Computed values

Compound, System, Theory, Remark, "Binding energy (positive if bound) relative to interstitial H 5.6 Å into the amorphous HfO2, Fermi level at the VBM of amorphous In3GaZn2O8 [eV]", "Eb(H) referenced to H interstitial 5.6 Å inside a-HfO2, bound > 0, EF = EC of a-In3GaZn2O8 [eV]"
V_O + H near the interface of a-HfO2 on a-In3GaZn2O8, "within non-crystalline HfO2, 0.1 Å from interface no. 1", HSE06 hybrid DFT, one site in one model; the defect moves or rebonds away from this site; a lower structure may be missing; the passivant doesn't stay bonded at the defect; includes a wider rearrangement of the stack; not checked against measurements, 0.53, 0.53